First-principles data

Ca₂Hg₇ (0001) in P3̄m1 / RPBE (remark: on (0001), C nearest to Hg, O to Ca and Hg) / energy of CO2's fragments side by side in RPBE 1.91 eV
Ce₂CoCuGe₄ (001) in Amm2 / RPBE (remark: on the first side of (001), C next to Ge, O to Ce and Ge) / energy of CO2's fragments side by side in RPBE -0.47 eV
Cd2GeAs4 in Pnma, (001) surface / RPBE (remark: on (001), C nearest to Cd, O to As and Cd) / energy of CO2's fragments side by side in RPBE 1.78 eV
μ-Nb₆Ni₇ (0001) / RPBE (remark: on the NbNi side of (0001), next to Nb and Ni) / energy of CO2's fragments side by side in RPBE -2.95 eV
TiV₃ (001) in P4/nmm / RPBE (remark: on (001), next to Ti and V) / energy of CO2's fragments side by side in RPBE -5.14 eV
PtSeS (112̄0) in P3m1 / RPBE (remark: on (11−20), C next to Pt, O to S) / energy of CO2's fragments side by side in RPBE 0.83 eV
Zr₂ZnAl₃ (101̄1) in R3̄m / RPBE (remark: on the Zr side of (10−11), C next to Zr, O to Al and Zr) / energy of CO2's fragments side by side in RPBE -2.72 eV
ScIn2Sn in P4/mmm, (111) surface / RPBE (remark: on (111), C nearest to In, O to In and Sc) / energy of CO2's fragments side by side in RPBE 0.10 eV